Calculated properties

| Crystal | Symmetry | Functional | Wavelength (dip in reflectance) [nm] | Reflectance (dip in reflectance) [%] |
|---|---|---|---|---|
| FeCoRhGa | F-43m | r2SCAN | 450 | 51 |
| Ca2RhSi | R3m, rhombohedral | r²SCAN+rVV10 | 510 | 39 |
| Y4CPSe2 | P2/m, monoclinic | r2SCAN | 420 | 25 |
| BaPd2BiAs | P2_1/m, monoclinic | r2SCAN | 460 | 28 |
| LaPdSb | P6_3/mmc, hexagonal | r²SCAN+rVV10 | 500 | 37 |
| SrLa2SbN | P4/mmm, tetragonal | r²SCAN+rVV10 | 570 | 10 |
| AuZr2O2 | I4/mmm, tetragonal | r2SCAN | 450 | 18 |
| Sr3Fe2ZrO9 | P-3m1, trigonal | r²SCAN+U | 550 | 10 |
| AuGaAl | P4_2/mmc, tetragonal | r2SCAN | 590 | 37 |
| CaIr2In5 | Immm, orthorhombic | r2SCAN | 390 | 42 |
| Ti3MnFe4 | P4/mmm, tetragonal | r2SCAN | 520 | 47 |
| Li6Mg3Zn | P2_1/m, monoclinic | r2SCAN | 650 | 69 |